According to r2SCANh, In2SbP [P-4m2] (remark: doubtful: it includes the strain energy of another functional's geometry) has a formation energy referenced to the F-43m phases of InP and InSb of 57.74 meV atom⁻¹.